Calculated properties

At the PBE0 level, a substitutional gallium impurity at the hafnium site next to a substitutional scandium impurity at the hafnium site in monoclinic ordered Hf0.5Zr0.5O2 (Pc) (ordered alloy) shows a pair binding energy for (Ga_Hf–Sc_Hf)′′ formed from Ga_Hf′ + Sc_Hf′ (energy released on pairing) of -0.12 eV.